Simulation summary

Formula & Symmetry & Functional & rms displacement of Y along c at 298 K [Å] & u$_{rms}$ of Y perpendicular to c at 298 K [Å] & rms displacement of Rh along c at 298 K [Å] & u$_{rms}$ of Rh perpendicular to c at 298 K [Å] & rms displacement of Si along c at 298 K [Å] & u$_{rms}$ of Si perpendicular to c at 298 K [Å] \\
\hline
Rh2 Si2 Y1 & I4/mmm & r2SCAN & 0.073 & 0.072 & 0.066 & 0.055 & 0.066 & 0.065 \\